{"compound": "zinc germanate (Zn2GeO4)", "space_group": "R-3", "method": "the study of doping limits (r2SCAN, against HSE06's band edges)", "p-type dopability limit above the valence band edge [eV]": 1.38, "n-type pinning energy below the CBM [eV]": -0.84}
{"compound": "ordered CaTe0.25S0.75", "space_group": "P2_1/m", "method": "the study of doping limits (r2SCAN+rVV10, against HSE06's band edges)", "p-type dopability limit above the valence band edge [eV]": -0.64, "n-type pinning energy below the CBM [eV]": -1.21, "larger of the n-type and p-type doping limits [eV]": -0.64}
{"compound": "Al2SiS2", "space_group": "P-3m1", "method": "the study of doping limits (r2SCAN+rVV10, against HSE06's band edges)", "p-type dopability limit above the valence band edge [eV]": -0.88}
{"compound": "calcium gallate (CaGa2O4)", "space_group": "P2_1/c", "method": "the study of doping limits (r2SCAN, against HSE06's band edges)", "p-type dopability limit above the valence band edge [eV]": 1.59}
{"compound": "antifluorite beryllium carbide", "method": "the study of doping limits (r2SCAN+rVV10, against HSE06's band edges)", "p-type dopability limit above the valence band edge [eV]": -0.77, "n-type pinning energy below the CBM [eV]": 0.35}
{"compound": "Li2Ag2Zn2GeSiO8", "space_group": "P1", "method": "the study of doping limits (r2SCAN, against HSE06's band edges)", "p-type dopability limit above the valence band edge [eV]": 0.81, "n-type pinning energy below the CBM [eV]": 0.98, "min(n-type doping limit below CBM, p-type doping limit above VBM) [eV]": 0.81}
{"compound": "ordered GeSe0.5S0.5", "space_group": "R3m", "method": "the study of doping limits (r2SCAN+rVV10, against HSE06's band edges)", "p-type dopability limit above the valence band edge [eV]": -1.42, "n-type pinning energy below the CBM [eV]": 0.55}
{"compound": "cation-ordered wurtzite Zn3WN4", "method": "the study of doping limits (r2SCAN, against HSE06's band edges)", "p-type dopability limit above the valence band edge [eV]": 0.94, "n-type pinning energy below the CBM [eV]": 0.49, "min(n-type doping limit below CBM, p-type doping limit above VBM) [eV]": 0.49}
{"compound": "GeSi4H2", "space_group": "P-3m1", "method": "the study of doping limits (r2SCAN+rVV10, against HSE06's band edges)", "p-type dopability limit above the valence band edge [eV]": -1.21}
{"compound": "SnSe2", "space_group": "Fd-3m", "method": "the study of doping limits (r2SCAN+rVV10, against HSE06's band edges)", "p-type dopability limit above the valence band edge [eV]": 0.40, "n-type pinning energy below the CBM [eV]": -1.20}
{"compound": "LiCuO", "space_group": "I4/mmm", "method": "the study of doping limits (r2SCAN, against HSE06's band edges)", "p-type dopability limit above the valence band edge [eV]": 0.08, "n-type pinning energy below the CBM [eV]": 0.43}
{"compound": "Cs4La3YSe8", "space_group": "R-3m", "method": "the study of doping limits (r2SCAN, against HSE06's band edges)", "p-type dopability limit above the valence band edge [eV]": 0.00, "n-type pinning energy below the CBM [eV]": -0.58}
{"compound": "KZnGaP2", "space_group": "I-4m2", "method": "the study of doping limits (r2SCAN, against HSE06's band edges)", "p-type dopability limit above the valence band edge [eV]": 0.04, "n-type pinning energy below the CBM [eV]": 0.07}
{"compound": "CuMg2AlTe4", "space_group": "Pc", "method": "the study of doping limits (r2SCAN+rVV10, against HSE06's band edges)", "p-type dopability limit above the valence band edge [eV]": 0.46, "n-type pinning energy below the CBM [eV]": 1.36, "min(n-type doping limit below CBM, p-type doping limit above VBM) [eV]": 0.46}
{"compound": "Cs2ZnSnS4", "space_group": "Fddd", "method": "the study of doping limits (r2SCAN+rVV10, against HSE06's band edges)", "p-type dopability limit above the valence band edge [eV]": 0.76, "n-type pinning energy below the CBM [eV]": 1.00}
{"compound": "CaY3ZnInSe8", "space_group": "Pmn2_1", "method": "the study of doping limits (r2SCAN+rVV10, against HSE06's band edges)", "p-type dopability limit above the valence band edge [eV]": 1.15, "n-type pinning energy below the CBM [eV]": 0.97, "min(n-type doping limit below CBM, p-type doping limit above VBM) [eV]": 0.97}
{"compound": "Pb(CO3)2", "space_group": "R-3", "method": "the study of doping limits (r2SCAN+rVV10, against HSE06's band edges)", "p-type dopability limit above the valence band edge [eV]": 1.18}
{"compound": "In2GeTeSe", "space_group": "P3m1", "method": "the study of doping limits (r2SCAN+rVV10, against HSE06's band edges)", "p-type dopability limit above the valence band edge [eV]": -0.47}
{"compound": "Ba2In2Se5", "space_group": "Pbca", "method": "the study of doping limits (r2SCAN+rVV10, against HSE06's band edges)", "p-type dopability limit above the valence band edge [eV]": -0.13, "n-type pinning energy below the CBM [eV]": -0.11, "larger of the n-type and p-type doping limits [eV]": -0.11}
{"compound": "HfSb2O7", "space_group": "C2/c", "method": "the study of doping limits (r2SCAN, against HSE06's band edges)", "p-type dopability limit above the valence band edge [eV]": 2.34}
{"compound": "Cd2TeS", "space_group": "R3m", "method": "the study of doping limits (r2SCAN+rVV10, against HSE06's band edges)", "p-type dopability limit above the valence band edge [eV]": -0.46, "n-type pinning energy below the CBM [eV]": -0.74}
{"compound": "chalcopyrite lithium indium diselenide", "method": "the study of doping limits (r2SCAN, against HSE06's band edges)", "p-type dopability limit above the valence band edge [eV]": 0.54, "n-type pinning energy below the CBM [eV]": -0.16, "min(n-type doping limit below CBM, p-type doping limit above VBM) [eV]": -0.16}
{"compound": "wurtzite-derived Mg2SbN3", "method": "the study of doping limits (r2SCAN, against HSE06's band edges)", "p-type dopability limit above the valence band edge [eV]": 0.89, "n-type pinning energy below the CBM [eV]": -0.63}
{"compound": "Ga8Sb3Se8", "space_group": "P-3", "method": "the study of doping limits (r2SCAN+rVV10, against HSE06's band edges)", "p-type dopability limit above the valence band edge [eV]": -1.29}
{"compound": "Cu3Al15TeS23", "space_group": "P1", "method": "the study of doping limits (r2SCAN+rVV10, against HSE06's band edges)", "p-type dopability limit above the valence band edge [eV]": 0.69, "n-type pinning energy below the CBM [eV]": 0.72, "min(n-type doping limit below CBM, p-type doping limit above VBM) [eV]": 0.69}
{"compound": "KLaSe2", "space_group": "R-3m", "method": "the study of doping limits (r2SCAN+rVV10, against HSE06's band edges)", "p-type dopability limit above the valence band edge [eV]": 0.51, "n-type pinning energy below the CBM [eV]": -0.32}
{"compound": "BeIn2O4", "space_group": "Pnma", "method": "the study of doping limits (r2SCAN, against HSE06's band edges)", "p-type dopability limit above the valence band edge [eV]": 1.12, "n-type pinning energy below the CBM [eV]": -0.90}
{"compound": "LaOS", "space_group": "Cmce", "method": "the study of doping limits (r2SCAN, against HSE06's band edges)", "p-type dopability limit above the valence band edge [eV]": -0.67, "n-type pinning energy below the CBM [eV]": 0.91}
{"compound": "Sn2GeO6", "space_group": "P2_1/c", "method": "the study of doping limits (r2SCAN+rVV10, against HSE06's band edges)", "p-type dopability limit above the valence band edge [eV]": 1.11, "n-type pinning energy below the CBM [eV]": -1.98}
{"compound": "Na7InCl8", "space_group": "P4/mmm", "method": "the study of doping limits (r2SCAN+rVV10, against HSE06's band edges)", "p-type dopability limit above the valence band edge [eV]": -0.03, "n-type pinning energy below the CBM [eV]": 3.08}
{"compound": "Ge3Nb8SiTe16", "space_group": "P-1", "method": "the study of doping limits (r2SCAN+rVV10, against HSE06's band edges)", "p-type dopability limit above the valence band edge [eV]": -1.08, "n-type pinning energy below the CBM [eV]": -0.58}
{"compound": "ordered GaSe0.5S0.5", "space_group": "R3m", "method": "the study of doping limits (r2SCAN+rVV10, against HSE06's band edges)", "p-type dopability limit above the valence band edge [eV]": -0.64}